H–Ge(100)(2×1) with one Ge–H bond per dimer atom, band of the N-C stretch of CH2 bonded to C and N (mixed with the N-C stretch of CH3 bonded to N; skeletal bend at Hf bonded to Ge and three N; one mode per cell) at the reacting site after the step Ge-H* + Hf(NEtMe)4 → Ge-Hf(NEtMe)3* + HNEtMe, 1.3 nm² cell by rev-vdW-DF2 (remark: not checked against measurements; the product may have lower forms) -> infrared intensity (per cell, field normal to the surface) 12 km/mol